Within an independent-particle absorption spectrum (r²SCAN, shifted to HSE06's gap), MgInGaO4 (R3m) (gap: HSE06, wavelength: 589, thickness: 500) is found to have a calculated offset of the absorption edge above E<sub>g</sub> of 0.19 eV, a refractive index at 589 nm of 1.89 and a birefringence value (Δn) at λ = 589 nm of 0.027.
Cd<sub>2</sub>ZnSe<sub>3</sub> (Cc) was studied in r²SCAN+rVV10, where its fraction of the Wulff shape covered by the predominant {hkl} family equals 33 % and its degree of sphericity of the equilibrium crystal habit equals 0.90.
TlAg<sub>7</sub>Zn<sub>16</sub>Ga<sub>8</sub>S<sub>32</sub> (I-42m) was studied in r²SCANh, where its ρ equals 4.47 g/cm³ and its formation energy with respect to competing phases equals 36 meV per atom.
the (111) Mg<sub>6</sub>Ni surface (Cmcm) (no spin) was studied in r2SCAN, where its E<sub>surf</sub> equals 0.87 J/m².